Simulation summary

## In2GaN3 (Cmc2_1), carriers: electrons
a thermal average over PBEsol's bands (fitted to HSE06's) results
electron conductivity effective mass (HSE06): 0.124 m_e